DFT results

According to r²SCAN+rVV10, Pd on the Cd site (Pd(Cd)) in sphalerite-type CdTe has a distance from the Pd atom to its nearest neighbour, Te (charge +1) of 2.66 Å, a displacement of the Pd atom from the lattice site (charge +1) of 0.08 Å, a distance from the Pd atom to its nearest neighbour, Te (charge 0) of 2.66 Å, a displacement of the Pd atom from the lattice site (charge 0) of 0.11 Å, a distance from the Pd atom to its nearest neighbour, Te (charge -1) of 2.65 Å and a displacement of the Pd atom from the lattice site (charge -1) of 0.02 Å.